Computed values

## Kr (space group Fm-3m, no. 225), at 6 GPa
rVV10 results
computed band gap: 7.27 eV
observed: Kr (solid, Fm-3m) at ambient pressure: band gap 11.7 eV